r2SCAN+rVV10 run on bare W(110) slab, C atom (bonded to 2 H and 2 C) of intact adsorbed (2,4-dimethylpentadienyl)(ethylcyclopentadienyl)ruthenium, adsorbate coverage of 0.88 per nm² (remark: partly dissociated, with a bond stretched by over 18%) finished: C-H bond length (min) = 1.09 angstrom, max. C-H bond distance = 1.11 angstrom, smallest bond length d(C–C) = 1.49 angstrom, max. C-C bond distance = 1.53 angstrom, Δz above the uppermost heavy atom of the adsorbate-free surface = 3.4 angstrom
r2SCAN+rVV10 run on amorphous Al2O3 with 7.2 OH/nm², inhibitor layer of hexanethiol (bound by HexSH + OH* → C6H13S* + H2O), grafting density 0.9 molecules/nm², 1.11 nm² simulation cell (remark: one patch of a glass that a learned potential made; the slab has a lower form) finished: van der Waals surface coverage = 0.39, largest gap diameter = 5.8 angstrom, average layer height above the surface, taken at the molecules' uppermost atoms = 2.9 angstrom
r2SCAN+rVV10 run on acetylacetone (enol) adsorbed on Ru(0001), with a quarter layer of O in hcp hollows (2×2), molecular adsorption, coverage 0.99 nm⁻² (remark: not checked against measurements) finished: ΔE_ads (negative means binding) = -1.30 eV
HSE run on an O vacancy with added 2 F near the interface of amorphous SiO2 on amorphous InGaZnO4, 5.6 Å into the amorphous SiO2 from interface 1 (remark: one site in one model; this method missed its lab check) finished: isotropic part of the 17O hyperfine tensor at the atom with the largest spin, charge state +1 = -42.9 MHz
r²SCAN run on a-InGaZnO (In:Ga:Zn = 2:1:1), Ga atom (bonded to 5 O; 3.69 Å from the defect) at an O vacancy (charge +2; the missing O was bonded to 1 In, 1 Ga and 2 Zn; nearest metals Zn at 1.9 Å, Ga at 2.0 Å, In at 2.0 Å, Zn at 2.7 Å and Zn at 3.7 Å) (remark: such values missed their lab check; a learned potential made the glass; includes a lasting rearrangement of the glass) finished: C_Q(⁷¹Ga) = -18.1 MHz, η_Q = 0.23
HSE06 on r2SCAN+rVV10 geometries run on vacancy-compensated Gd-doped Pca2₁ HfO2, Gd on 12.5% of cation sites and vacancies on 3.12% of O sites, zero stress, single Hf28Gd4O62 SQS, homogeneous polarization switching via the tetragonal phase (remark: not checked against measurements) finished: polarization reversal barrier = 40.7 meV per formula unit
detailed balance with unit sticking on r2SCAN+rVV10//rev-vdW-DF2 run on CH3CHCH2 on Mo(321) (remark: the same calculation in rev-vdW-DF2 missed its lab check on binding energies) finished: log10(k_d/s⁻¹) for desorption at 200 °C = -4.3, log10(k_d/s⁻¹) for desorption at 300 °C = -0.5, log10(k_d/s⁻¹) for desorption at 400 °C = 2.1
r²SCAN run on alpha-quartz SiO2 (P3_221, #154), nearest-neighbor P_Si–F_i pair, charge +1, C1 symmetry, atom: the defect's P, with 4 O as neighbours finished: on-site force constant along the stiffest axis (all other atoms fixed) = 72.0 eV/Å², middle eigenvalue of the on-site force-constant matrix with all other atoms held fixed = 65.8 eV/Å², on-site force constant along the softest direction (all other atoms fixed) = 62.4 eV/Å²
r²SCAN run on a-InGaZnO4 obtained at a quenching rate of 3 K ps⁻¹, Ga atom (bonded to 5 O; 3.55 Å from the defect) at interstitial H (charge -1; as a hydroxyl; nearest metals Zn at 2.3 Å, Zn at 2.6 Å, Zn at 2.6 Å, In at 2.7 Å and Zn at 2.9 Å) (remark: such values missed their lab check; a learned potential made the glass; metals trap two of the electrons, and in HSE06 such forms are almost never as stable as charge +1; includes a lasting rearrangement of the glass) finished: C_Q(⁷¹Ga) = -12.6 MHz, η_Q = 0.81
rev-vdW-DF2 run on SiHCH2CHCH2(ads) → SiCH2CHCH2(ads) + H(ads) on Si-terminated CoSi2(111) (remark: this method missed its lab check) finished: activation energy (E_a) relative to the adsorbed reactant state = 0.91 eV
r²SCAN run on single hydrogen atom at an oxygen vacancy site in amorphous In-Ga-Zn oxide, cation ratio In:Ga:Zn = 3:1:2 (remark: a learned potential made the glass; not checked against measurements; in r2SCAN it would probably ionise first at some sites) finished: standard deviation among sites of the lowest single-hop barrier for hydrogen hopping from a metal to a hydroxyl, charge state +1 = 0.41 eV, standard deviation over sites of the lowest single-hop migration barrier for H moving between metal atoms, charge state +1 = 0.43 eV
HSE run on macedonite (PbTiO3), point defect Zn_Pb finished: stable dopant charge state q (the only one) = 0.00 e
HSE06 on r2SCAN+rVV10 geometries run on vacancy-compensated Gd-doped Pca2₁ HfO2, Gd on 12.5% of cation sites and vacancies on 3.12% of O sites, (001) film, +2% epitaxial strain, one Hf28Gd4O62 SQS supercell (remark: not checked against measurements; 4f levels left out) finished: calculated electronic band gap (counting any defect levels) = 5.36 eV
DD-RSH-CAM run on zinc-blende GaP (F-43m), Sb on Ga's site finished: emission FWHM at 300 K for electron capture in charge state +2 = 0.33 eV
HSE06+D3(BJ) run on near-interface V_O, amorphous HfO2 on 1L MoS2, 3-coordinated site (all Hf) in amorphous HfO2, 3.1 Å away from interface 1 (remark: one site in one model; one charge is only metastable; a lower structure may be missing; this method missed its lab check) finished: +2/+1 transition energy above the valence-band top of single-layer MoS2 = 2.13 eV, transition level below conduction band of monolayer MoS2 (+2/+1) = -0.01 eV, (+2/+1) charge transition level above the VBM of amorphous HfO2 = 2.97 eV, energy from the +2/+1 transition level up to the amorphous HfO2 CBM = 2.58 eV
transition-state theory on optB88-vdW//r2SCAN+rVV10 (no better than guessing on published processes) run on bare C54-TiSi2(001) vs. a-SiO2 (4.1 OH/nm²), initial uptake of tricarbonyl(trimethylenemethane)ruthenium with no inhibitor, precursor supplied at 10 Pa (remark: r2SCAN+rVV10 missed its lab check on sticking probabilities; first steps on ideal surfaces, not a film's selectivity; one patch of a glass that a learned potential made; the reference surface relaxed to a lower form; the slab has a lower form; this approach missed its lab check on selectivity; uptake on TiSi2(001) may be too high) finished: log10 of the uptake rate on TiSi2(001) over that on SiO2 at 150 °C = 4.6